[r2SCAN meta-GGA] Ge self-diffusion in bulk diamond-cubic Ge, charge 0 (remark: not checked against measurements): formation energy of the Ge vacancy = 3.02 eV, formation energy of the Ge self-interstitial = 3.86 eV
[HSE06 (relaxed in HSE06)] H interstitial in 3:1:2 (In:Sn:Zn) amorphous In-Sn-Zn oxide, 145-atom sample no. 5 (remark: a learned potential made the glass; not checked against measurements; the RPA puts such levels lower in energy): transition level below conduction band (+1/-1, between each charge's most stable site, counting only the hydride at -1) = -1.31 eV, transition level below conduction band (+1/-1, between each charge's most stable site) = -0.86 eV
[rev-vdW-DF2] the reaction CH3NCH2* → CH2NCH2* + H* on Pt(111) (remark: not checked against measurements): reaction energy (each species adsorbed separately) = 0.02 eV
[DD-PBE0 on HSE06 geometries] wurtzite gallium mononitride (P6₃mc), Be_Ga–Fe_Ga center, charge 0, spin 3, about C1 symmetry, nucleus: Ga with 4 N at 1.94 to 1.96 Å, 3.22 Å from the atom with the most spin (remark: a state with opposed spins is lower; not HSE06's ground state; the isotropic part lacks core polarization): isotropic ⁶⁹Ga hyperfine coupling a = 6.45 MHz, axial ⁶⁹Ga hyperfine coupling b (A∥ = a + 2b) = 0.87 MHz
[rev-vdW-DF2 with HSE06 band edges] MgZn7Se8 (F-43m), Au on Mg's site, an ordered alloy, with the pure elements as reservoirs (remark: not checked against measurements): formation energy with Fermi level in mid gap = 3.53 eV, most stable charge with Fermi level in mid gap = -1 e
[optB88-vdW//rev-vdW-DF2] elementary step BF₂* + * → BF* + F* on Rh(100) (remark: the same calculation in rev-vdW-DF2 missed its lab check): activation barrier from the adsorbed reactant = 0.75 eV
[PBE0-D3(BJ)/SMD//B3LYP-D4] the aqueous cleavage of the Ga-O bond of GaF2(H2O)-OGa(OH)2(H2O) (a cluster model of Ga2O3) by HF, 3 further explicit waters, etchant at 1 mol/L, a path on which the metal first binds the new group (remark: this method missed its lab check; the change with temperature is unreliable; the metal has fewer neighbors than in many solids, so may react far more easily than its film; the metal may hold too few waters; ωB97M-V's barriers on metals are below measured ones; forms with a further bridge, which can be much lower, were left out): log10 of the Eyring rate per bond in s⁻¹ (80 °C, 1 mol/L of etchant) = 8.6
[r2SCAN meta-GGA] hexagonal molybdenum monophosphide (P6̄m2), (101̄1) surface, WC-type structure, 16.8 Å slab, relaxed in the 1×1 cell, cut between atomic planes 1.75 Å apart, with Mo outermost on one side and P on the other, on the side cut with P outermost, for the Mo atom 0.53 Å below the outermost atom (remark: r2SCAN probably overstates the clean faces' magnetism): outward displacement from the bulk site = -0.12 Å, lateral displacement from the bulk site = 0.11 Å, Bader charge = 0.83 e, shortest Mo-P distance = 2.39 Å, atomic magnetic moment = 0.44 μB
[r2SCAN meta-GGA] cubic elemental silicon (Fd3̄m), Mg interstitial at the perfect screw dislocation, Burgers vector 1/2⟨110⟩, line along ⟨110⟩, core structure: glide set, reconstructed with a double period, one defect per 15.4 Å of line (remark: this method missed its lab check; the clean core has a lower form, which was corrected for; an electronic state is unsure): binding energy to the dislocation (positive if they attract, Fermi level 0.21 eV above the valence band) = 1.07 eV, binding energy to the dislocation (positive if they attract, Fermi level 0.57 eV above the valence band) = 1.61 eV
[a mean-field microkinetic model on r2SCAN+rVV10//rev-vdW-DF2 (worse than guessing on published processes)] thermal ALD of Cu from [Cu(MeNC(Me)NMe)]2 and Al(CH₃)₃ (precursor first) on Cu(111), doses: 10 Pa for 2 s then 100 Pa for 10 s, with 5 s purges, Me-amd: N,N'-dimethylacetamidinate (remark: this model missed its lab check; the precursor already loosens a ligand as it lands; the model has no sink for the precursor's carbon, so any that stays limits growth; unlimited, CVD-like growth from an endless supply of gas, with solid C favoured): net Cu growth per cycle (200 °C) = 85 atoms/nm²
[r2SCAN+rVV10] otherwise clean Si(001)-2×1, with its top layer of Ge, reaction In(CH3)2* → InCH3* + CH3* (decomposition of an adsorbed fragment; the group's CH3 moves to a surface Ge atom that is three or more bonds from its site, and its In atom bonds to a surface Ge atom that is two bonds from its site) at the two atoms of one dimer (Ge-In(CH3)2 and Ge-CH3), 2.36 nm² cell (remark: not checked against measurements): reaction energy (to the product, at the best site found) = -1.19 eV
[RPBE on rescaled r2SCAN geometries] cubic ruthenium monoaluminide (Pm3̄m), complex of two titanium atoms replacing two aluminum atoms, CsCl type structure, 108-site supercell (remark: not checked against measurements): binding energy (of the most stable configuration found, positive if they attract) = -0.030 eV